First-principles data

Within r²SCAN, the (110) Pd5RuGeSi2 surface (Amm2) (3.5 Å film) is found to have a work function of 4.56 eV.
the (001) Ni3V2 surface (Cmcm) (6.1 Å film) was studied in HSE (remark: doubtful), where its work function equals 4.15 eV.
The (11-20) surface of Ca5ZnPb3 (P63/mcm) (9.4 Å film) was studied in LDA, where its work function equals 3.01 eV.
the (11-20) RhMg2Si surface (P6_3/mmc) (10.4 Å film) was studied in HSE, where its work function equals 4.26 eV.
Within GGA-PBEsol, the (001) surface of YMnGe (P4/nmm) (14.3 Å film) is found to have a work function of 2.96 eV.
Within LDA, a (0001)-oriented film of Ca (about 13 Å thick, with La for the outermost Ca) is found to have a work function of 3.16 eV.
Within r²SCAN, the (001) surface of Ta4InSe4S4 (F-43m) (5.2 Å film) is found to have a work function of 4.57 eV.
Within GGA-PBEsol, the (11-20) Zn2YBaGe2 surface (P-3m1) (8.5 Å film) is found to have a work function of 3.41 eV.
the (100) InPd2 surface (Pnma) (5.6 Å film) was studied in r²SCAN, where its work function equals 4.39 eV.
The (110) surface of CaAuInGa (Cmc21) (4.2 Å film) was studied in MS1, where its work function equals 3.00 eV.
Within r2SCAN+rVV10, the (100) surface of YNi2Sb2 (P4/nmm) (8.7 Å film) is found to have a work function of 4.28 eV.
The (110) surface of V9Mo (C2/m) (8.0 Å film) was studied in r²SCAN, where its work function equals 4.25 eV.
Within v2-sregTM, the (001) NbTaSc2Ge2 surface (P-4m2) (14.7 Å film) is found to have a work function of 2.71 eV.
Within HISS, the (100) surface of U2Fe2Sn (P4/mbm) (10.8 Å film) is found to have a work function of 3.49 eV.
Within GGA-PBEsol, the (010) MoNb2HfC4 surface (C2/m) (4.7 Å film) is found to have a work function of 4.05 eV.
The (110) surface of VMo (Pm-3m) (8.6 Å film) was studied in vdW-DF3-opt2, where its work function equals 4.81 eV.
A (001)-oriented film of CuPt2 (about 11 Å thick, with Ni for the outermost Pt) was studied in r²SCAN, where its work function equals 4.55 eV.
Within r²SCAN, the (010) surface of TaV2N (C2/m) (4.4 Å film) is found to have a work function of 4.21 eV.
Within GGA-PBEsol, the (001) SnAuPd3 surface (C2/c) (6.9 Å film) is found to have a work function of 4.94 eV.
the (11-20) Sn6Cu5Co surface (R-3) (10.6 Å film) was studied in rVV10, where its work function equals 4.51 eV.
A freestanding sheet of WSeTe (C2/m) (4 layers) was studied in rVV10, where its work function equals 4.75 eV.
Within r2SCAN+rVV10, the (100) AlPd2LaMg surface (P4/nmm) (6.4 Å film) is found to have a work function of 3.67 eV.
Within LDA, the (10-11) AgPt2Mg4 surface (R-3m) (11.5 Å film) is found to have a work function of 3.33 eV.
Within r²SCAN, a (010) film of La6AgIn5 (about 8 Å thick ({110} on the underlying cubic axes), with Al for the outermost In) is found to have a work function of 3.37 eV.
Within rVV10, the (11-20) ZrHf2C2N surface (P3m1) (9.8 Å film) is found to have a work function of 3.66 eV.
the (110) HgEu surface (Pm-3m) (13.4 Å film) was studied in GGA-PBEsol, where its work function equals 3.04 eV.
A (100)-oriented film of TaHf2Si2 (about 14 Å thick (on the ordered crystal's own axes), with Nb for the outermost Hf) was studied in r²SCAN, where its work function equals 4.28 eV.
the (001) NiHfSc surface (Pnma) (11.4 Å film) was studied in HSE, where its work function equals 2.92 eV.
Within r²SCAN, the (100) Pt5Rh2Mo2 surface (C2/m) (8.2 Å film) is found to have a work function of 4.98 eV.
the (110) AlCuNiNb surface (F-43m) (4.2 Å film) was studied in HSE12, where its work function equals 4.23 eV.
A (110)-oriented film of ZnAuPdMg (about 13 Å thick, with Pt for the outermost Au) was studied in HSE, where its work function equals 4.23 eV.
the (001) AuZr8 surface (I4/mmm) (8.4 Å film) was studied in r²SCAN, where its work function equals 3.57 eV.